Simulation summary

Q: What does r2SCAN+rVV10 give for Lu(10-11) [P63/mmc] on ZrC(100) [Fm-3m]?
A: The work of separation is 2.91 J/m², the shortest distance across is 2.35 Å and the contact potential is -0.75 eV.

Task: estimate the r2SCAN+rVV10 result for Sr3GeO(100) [Pnma] on CdS(110) [F-43m].
Answer: work of separation 1.46 J/m², shortest distance across 2.50 Å and interface dipole -2.71 eV

Q: What does r2SCAN+rVV10 give for BeTe(110) [F-43m] on InGaP2(112) [P-4m2] [zincblende (110)]?
A: The work of separation is 1.52 J/m², the shortest distance across is 2.13 Å and the interface dipole is -0.01 eV.

Task: estimate the r2SCAN+rVV10 result for GdGaO3(100) [Pnma] on CuAlS2(110) [I-42d].
Answer: work of separation 1.51 J/m², shortest distance across 1.79 Å and interface dipole -1.53 eV